First-principles data

| formula | functional | energy from the start [eV] |
|---|---|---|
| Si: silicon with 1 C, 1 O, 1 Si and 1 H added, structure 779ead | PBEsol | -3.47 |